compound  symmetry  system  method  remark  result
theta-Al2O3  C2/m  vacancy of Al, on the Al site with 4 O neighbours at a mean 1.77 Å, net spin 3 μB at charge +2 and 2 μB at charge +1  HSE06 hybrid DFT  the same atoms are lower as another defect; the spin is unsure; such energies were too low in their lab check  vertical emission energy for radiative capture of an electron by the defect in charge state +2 4.87 eV; E$_{opt}$ (vertical), hole photoionization to the valence band from charge +2 1.71 eV
monoclinic ZrO$_2$  -  copper substitutional on zirconium ($\mathrm{Cu_{Zr}}$), M$_{tot}$ = 0 μ_B at q = -1, M$_{tot}$ = 1 μ_B at q = -2  HSE06 hybrid DFT  the spin is unsure; such energies were too low in their lab check  vertical emission energy for radiative capture of an electron by the defect in charge state -1 2.73 eV; vertical excitation energy from the defect level to the CBM, initial charge state -2 4.97 eV
ZrSiO4  I41/amd  vacancy of Zr, net spin 2 μB at charge +2 and 1 μB at charge +1  DD-r2SCAN  such values missed their lab check  vertical emission energy for radiative capture of an electron by the defect in charge state +2 4.68 eV; vertical excitation energy from the defect level to the CBM, initial charge state +1 7.51 eV; vertical emission energy for radiative hole capture at charge state +1 0.17 eV; E$_{opt}$ (vertical), hole photoionization to the valence band from charge +2 3.00 eV
alpha-quartz SiO$_2$  P3$_2$21  carbon–fluorine complex ($\mathrm{C_{O}}$–$\mathrm{F_{O}}$), M$_{tot}$ = 1 μ_B at q = 0, M$_{tot}$ = 0 μ_B at q = -1  DD-r2SCAN  such values missed their lab check  vertical emission energy for radiative capture of an electron by the defect in charge state 0 2.99 eV; vertical excitation energy from the defect level to the CBM, initial charge state -1 5.48 eV; vertical emission energy for radiative hole capture at charge state -1 5.10 eV; E$_{opt}$ (vertical), hole photoionization to the valence band from charge 0 7.59 eV
rhombohedral LaAlO$_3$  -  copper substitutional on aluminum ($\mathrm{Cu_{Al}}$), M$_{tot}$ = 0 μ_B at q = +2, M$_{tot}$ = 1 μ_B at q = +1  HISS  the spin is unsure; a lower electronic state was found; such values missed their lab check  vertical emission energy for radiative capture of an electron by the defect in charge state +2 4.83 eV; E$_{opt}$ (vertical), hole photoionization to the valence band from charge +2 1.33 eV
anatase TiO2  I41/amd  Fe on Ti's site, net spin 4 μB at charge 0 and 5 μB at charge -1  DD-r2SCAN  such values missed their lab check  vertical emission energy for radiative capture of an electron by the defect in charge state 0 1.55 eV; vertical excitation energy from the defect level to the CBM, initial charge state -1 3.80 eV
β-Ga$_2$O$_3$  -  sulfur–vacancy complex ($\mathrm{S_{O}}$–$\mathrm{V_{Ga}}$), Ga site: 4-fold O coordination, mean distance 1.84 Å, O site: 3-fold Ga coordination, mean distance 1.87 Å, net moment 1 μB (q = +2) and 0 μB (q = +1), metastable geometry for q = +1  DD-r2SCAN  it has rearranged away from the named sites; one charge is never the lowest (negative U); the same atoms are lower as another defect; the host also self-traps holes; such values missed their lab check  vertical emission energy for radiative hole capture at charge state +1 2.13 eV; E$_{opt}$ (vertical), hole photoionization to the valence band from charge +2 5.40 eV
HfZrO$_4$  Pc  scandium substitutional on hafnium ($\mathrm{Sc_{Hf}}$), M$_{tot}$ = 1 μ_B at q = 0, M$_{tot}$ = 0 μ_B at q = -1  HISS  the same atoms are lower as another defect; such values missed their lab check  vertical emission energy for radiative capture of an electron by the defect in charge state 0 3.78 eV